Computed values

crystal; symmetry; case; theory; remark; shortest P–Te bond length, q = +3 [Å]
cubic Mg3CdTe4; P-43m, no. 215; P interstitial, chemically ordered alloy; hybrid DFT (HSE06); the guest may have taken a host atom's site; 2.55